Simulation summary

Compound  Space group  Case  Theory  Remark  Result
K5AuAs2  P63/mmc  -0.8% biaxial strain in the (10-10) plane  PBEsol  -  energy relative to the unstrained cell 0.631 meV/atom; mean in-plane stress, positive in tension -0.343 GPa
rhombohedral CaHfAs2  R-3m, rhombohedral  +1% biaxial strain in the (0001) plane  MACE-MPA-0 (machine-learned potential)  -  energy relative to the unstrained cell 1.900 meV/atom; mean in-plane stress, positive in tension 1.312 GPa
ZrSn4S10  P-3m1  -1.6% biaxial strain in the (0001) plane  PET-OMat-S+D3(BJ) (machine-learned potential)  -  energy relative to the unstrained cell 6.093 meV/atom; mean in-plane stress, positive in tension -2.736 GPa
monoclinic Cu2H2OS  Pm, monoclinic  -0.8% uniaxial strain along [010]  PET-OMat-S+D3(BJ) (machine-learned potential)  doubtful: it relaxed to a cell whose proportions differ from the given one's by over 8%  energy relative to the unstrained cell 0.084 meV/atom; uniaxial stress, positive in tension -0.367 GPa
rhombohedral Ga7P5As2  R3m, rhombohedral  +3% biaxial strain in the (10-10) plane  GFN1-xTB (tight binding)  -  energy relative to the unstrained cell 15.61 meV/atom; mean in-plane stress, positive in tension 3.519 GPa
hexagonal In2GaAs3  P6_3mc, hexagonal  +0.5% biaxial strain in the (0001) plane  LDA  -  energy relative to the unstrained cell 0.538 meV/atom; mean in-plane stress, positive in tension 0.654 GPa
trigonal lanthanum lutetium oxide (LaLuO3)  P3m1, trigonal  +0.75% biaxial strain in the (0001) plane  PBE+D3(BJ)  -  energy relative to the unstrained cell 1.302 meV/atom; mean in-plane stress, positive in tension 1.908 GPa
monoclinic ordered Hf0.5Zr0.5SSe  Pm, monoclinic  +2.4% uniaxial strain along [010], other dimensions held  PBE+D3(BJ)  -  energy relative to the unstrained cell 5.013 meV/atom; uniaxial stress, positive in tension 2.927 GPa
orthorhombic ordered In0.5Ga0.5N  Pmc2_1, orthorhombic  -1% uniaxial strain along [001]  PBE  -  energy relative to the unstrained cell 1.089 meV/atom
Co2GeSi  P21  +1% biaxial strain in the (001) plane  PBEsol  -  energy relative to the unstrained cell 2.399 meV/atom; mean in-plane stress, positive in tension 3.440 GPa
tetragonal Sr2PbTi3O9  P4/mmm, tetragonal  -0.5% biaxial strain in the (001) plane  r²SCAN  -  energy relative to the unstrained cell 0.835 meV/atom; mean in-plane stress, positive in tension -1.925 GPa
orthorhombic Ge2Si  Pmn2_1, orthorhombic  -1.5% uniaxial strain along [001]  MACE-MPA-0 (machine-learned potential)  -  energy relative to the unstrained cell 1.242 meV/atom; uniaxial stress, positive in tension -1.172 GPa
SrTiO3  R3m  +2.25% biaxial strain in the (11-20) plane, other dimensions held  PBE  doubtful: the cells may differ in a second way, such as a distortion that only some of them made, so their differences needn't come from the stated change  energy relative to the unstrained cell 10.44 meV/atom
rhombohedral HfTaC2  R-3m, rhombohedral  +0.8% uniaxial strain along [1-100]  PET-OMAD-S (machine-learned potential)  -  energy relative to the unstrained cell 0.830 meV/atom; uniaxial stress, positive in tension 2.896 GPa
GaAlAsSb  P3m1  -2% biaxial strain in the (0001) plane  PET-OMAD-S (machine-learned potential)  -  energy relative to the unstrained cell 8.524 meV/atom; mean in-plane stress, positive in tension -2.796 GPa
rhombohedral ordered Hg0.8Zn0.2Se  R3m, rhombohedral  -2% uniaxial strain along [0001]  PBE  -  energy relative to the unstrained cell 2.178 meV/atom; uniaxial stress, positive in tension -1.162 GPa